Computed values

According to r²SCAN+rVV10//rev-vdW-DF2, F-precovered Mo(110) (10.7 F per nm²) with adsorbed HF (1.12 nm² surface supercell) (remark: the same calculation in rev-vdW-DF2 missed its lab check on clean surfaces; an adsorbed state may be short-lived; the layer has a lower arrangement that the search missed) has an adsorption energy ΔE_ads (exothermic negative) of -0.64 eV and an adsorption energy penalty vs. the clean surface (positive = weaker binding) of -0.23 eV. According to RPBE//rev-vdW-DF2, NO on Ru(0001) precovered with 1.3 ethylbenzene molecules per nm² (1.59 nm² cell, PhEt: ethylbenzene) (remark: the same calculation in rev-vdW-DF2 missed its lab check on clean surfaces) has an adsorption energy ΔE_ads (exothermic negative) of -2.04 eV. At the CCSD(T)-corrected RPA+rSE//r²SCAN+rVV10 level, pyridine adsorbed on α-cristobalite SiO2(101) with 4.9 F per nm² (coverage 0.61 per nm², intact) (remark: not checked against measurements) shows an adsorbate binding energy E_b (more negative = stronger binding) of -0.50 eV. At the HSE06-D3//r²SCAN+rVV10 level, Mo(CO)6 at the mono-H-terminated Si(111) surface, one H per topmost Si (0.87 intact molecules per nm²) (remark: not checked against measurements) shows an adsorbate binding energy E_b (more negative = stronger binding) of -0.42 eV.